formula  space group  system  method  remark  result
HgGeSe2  Pmn21  +2.4% biaxial strain in the (001) plane, other dimensions held  SCAN  doubtful: it relaxed to a cell whose proportions differ from the given one's by over 8%  energy relative to the unstrained cell 4.394 meV/atom; mean in-plane stress, positive in tension 1.339 GPa
Al3ScZn2O8  R-3m  -0.8% biaxial strain in the (0001) plane  rigid-ion Morse (force field)  -  energy relative to the unstrained cell 1.588 meV/atom; mean in-plane stress, positive in tension -3.214 GPa
GeSiN2O  P21  -1.2% biaxial strain in the (001) plane  PBEsol  -  energy relative to the unstrained cell 2.927 meV/atom; mean in-plane stress, positive in tension -2.980 GPa
Hg6Si2O7  -  nanosheet, +2.4% uniaxial strain along a shortest lattice vector  PET-MAD-S 1.6 (machine-learned potential)  -  energy relative to the unstrained cell 1.325 meV/atom; uniaxial stress, positive in tension 0.488 N/m
MoW2S6  -  nanosheet, +4.8% uniaxial strain along a shortest lattice vector, other dimensions held  Stillinger-Weber (force field)  -  energy relative to the unstrained cell 22.53 meV/atom; uniaxial stress, positive in tension 5.088 N/m
Ni7PdSi8  Cm  -2% biaxial strain in the (001) plane  GFN1-xTB (tight binding)  doubtful: it relaxed to a cell whose proportions differ from the given one's by over 8%  energy relative to the unstrained cell 4.849 meV/atom; mean in-plane stress, positive in tension -2.678 GPa
GeSi3  R3m  -3% biaxial strain in the (0001) plane  r2SCAN+rVV10  -  energy relative to the unstrained cell 27.67 meV/atom; mean in-plane stress, positive in tension -7.457 GPa
γ-CuBr  -  -1% uniaxial strain along [111]  optB86b-vdW  -  energy relative to the unstrained cell 0.288 meV/atom; uniaxial stress, positive in tension -0.406 GPa
ScAl3N4  P-43m  -1.6% uniaxial strain along [110]  PET-MAD-S 1.6+D3(BJ) (machine-learned potential)  -  energy relative to the unstrained cell 2.402 meV/atom; uniaxial stress, positive in tension -4.263 GPa
Ni  Fm-3m  -0.75% uniaxial strain along [110]  PET-OMat-S (machine-learned potential)  -  energy relative to the unstrained cell 0.503 meV/atom; uniaxial stress, positive in tension -2.028 GPa
Ba3Si6N2O12  P-3  +2% uniaxial strain along [1-100]  PET-MAD-S 1.6 (machine-learned potential)  -  energy relative to the unstrained cell 2.171 meV/atom; uniaxial stress, positive in tension 2.519 GPa
Mo3WN4  C2/m  +4.5% shear strain between [100] and [010]  PET-OMAD-S (machine-learned potential)  -  energy relative to the unstrained cell 16.82 meV/atom; shear stress 12.54 GPa
HfWCSi  R3m  -1% uniaxial strain along [1-100]  MACE-MPA-0 (machine-learned potential)  -  energy relative to the unstrained cell 0.919 meV/atom; uniaxial stress, positive in tension -2.111 GPa
NiSb3  Im-3  -1.5% biaxial strain in the (110) plane, other dimensions held  MACE-MPA-0 (machine-learned potential)  -  energy relative to the unstrained cell 6.321 meV/atom; mean in-plane stress, positive in tension -2.850 GPa
3C-SiC  -  +1% biaxial strain in the (111) plane, other dimensions held  LDA  -  energy relative to the unstrained cell 3.809 meV/atom; mean in-plane stress, positive in tension 5.991 GPa
TiTaNbAl9  Fmm2  +3% shear strain between [001] and [010]  SevenNet-0 (machine-learned potential)  -  energy relative to the unstrained cell 1.112 meV/atom; shear stress 0.760 GPa
LaOBiS2  -  nanosheet, -1.6% biaxial strain in its plane  PBE  -  energy relative to the unstrained cell 6.393 meV/atom; mean in-plane stress, positive in tension -3.797 N/m
layered Cs3Sb2I9  -  +2.4% biaxial strain in the (0001) plane  PBE  -  energy relative to the unstrained cell 2.214 meV/atom; mean in-plane stress, positive in tension 0.288 GPa
NbTaK2O6  P4mm  -2% biaxial strain in the (001) plane  r2SCAN  -  energy relative to the unstrained cell 14.07 meV/atom; mean in-plane stress, positive in tension -8.262 GPa
MoNbO5  Amm2  +2.4% biaxial strain in the (001) plane, other dimensions held  PBEsol  doubtful  energy relative to the unstrained cell 25.24 meV/atom
cotunnite (PbCl2)  Pnma  +2.4% biaxial strain in the (010) plane  PBEsol  -  energy relative to the unstrained cell 2.713 meV/atom; mean in-plane stress, positive in tension 0.754 GPa
MgCdSn2O6  R3  -0.75% biaxial strain in the (11-20) plane  PBE  -  energy relative to the unstrained cell 1.117 meV/atom; mean in-plane stress, positive in tension -1.679 GPa
GaIn2ScN4  Cm  -1% biaxial strain in the (001) plane  SevenNet-0 (machine-learned potential)  -  energy relative to the unstrained cell 1.836 meV/atom; mean in-plane stress, positive in tension -2.042 GPa
wurtzite BN  -  +2% uniaxial strain along [0001]  PET-MAD-S 1.6+D3(BJ) (machine-learned potential)  -  energy relative to the unstrained cell 7.316 meV/atom; uniaxial stress, positive in tension 19.40 GPa